When VO₂ (I4₁/amd, tetragonal) is calculated with GGA-PBEsol (remark: doubtful: it includes the strain energy of another functional's geometry), the energy difference ΔE with respect to the I4/mmm phase is 37.77 meV/atom.
When Ta₂O₅ (Cmmm, orthorhombic) is calculated with DFT-LDA, the energy difference ΔE with respect to the I4/mmm phase is -187.3 meV/atom.
We ran SevenNet-l3i5 (machine-learned potential) on tetragonal Ti₃Bi₄O₁₂ (Fmmm symmetry prior to relaxation) and found that its energy difference ΔE with respect to the I4/mmm phase is 0.00 meV/atom.
We ran r2SCAN+D3(BJ) on LiCl (Pm-3m) (remark: doubtful) and found that its energy difference ΔE with respect to the I4/mmm phase is 234.7 meV/atom.
When fcc Cu is calculated with GGA-PBEsol (remark: doubtful), the energy difference ΔE with respect to the I4/mmm phase is -40.21 meV/atom.
When CuRbO (I4/mmm, tetragonal) (I4̄m2 before relaxation) is calculated with r²SCAN, the energy difference ΔE with respect to the I4/mmm phase is 0.00 meV/atom.
We ran r2SCAN+rVV10 on Nb₂O₅ (Pmmn, orthorhombic) and found that its energy difference ΔE with respect to the I4/mmm phase is -189.3 meV/atom.
When Pd (Cmcm) is calculated with GFN1-xTB (tight binding), the energy difference ΔE with respect to the I4/mmm phase is 64.11 meV/atom.